the study of a defect (r²SCAN, along one configuration coordinate) predicts that the Co_Zn defect in GaInZnO4 (No. 160) has a width of the defect's emission band at half its height, at 300 K of 0.56 eV and a defect's Huang-Rhys factor of 12.3. hybrid DFT (HSE06) predicts that AlMgLa3S7 (No. 173) has a theoretical band gap of 3.37 eV.